Calculated properties

Q: What does r2SCAN give for a Pt substitutional on Rh (Pt_Rh) in RhSi2 (C2/m) (1 out of 12) (remark: doubtful)?
A: The density of states within about 0.4 eV of the Fermi energy is 0.218 states/eV per atom.

Q: What does r2SCAN give for W2B3(100) (Imm2) (film thickness 7.6 Å)?
A: The WF is 5.10 eV.

Task: estimate the r²SCAN+D3(BJ) result for Pt4S3Te5 (P3m1) (remark: doubtful).
Answer: cell parameter along the c axis 20.48 angstrom

Task: estimate the HSE06 result for Ta5W4Cu(110) (P4/mmm) (film thickness 9.1 Å) (remark: doubtful: it includes the strain energy of another functional's geometry).
Answer: γ_surf 2.97 J/m²

Task: estimate the r2SCAN result for Mn substituting for Pt in PtIn2 (Fm-3m) (1 in 8).
Answer: unit-cell parameter a 6.420 angstrom, avg. dopant–NN distance (8 neighbors) 2.798 angstrom and change in cell volume per atom 0.734 %

Q: What does r²SCAN+D3(BJ) give for MoN (P3m1)?
A: The density of states within about 0.4 eV of the Fermi energy is 0.543 states/eV per atom.

Q: What does PBEsol give for a neutral Pt vacancy (V_Pt) (next to 4 Al, 4 Pd and 4 Ti) in Ti2MnPt2PdAl2 (P-4m2) (periodic cell with 32 atoms)?
A: The average outward relaxation of the first-neighbor shell around the defect is -0.039 angstrom and the largest displacement of a host atom is 0.087 angstrom.

Q: What does MACE-MPA-0 (machine-learned potential) give for a neutral Cd-on-Zn antisite in Rb2CdZn2S4 (C2/m) (36-atom cell, from the pure elements)?
A: The E_form is 0.37 eV.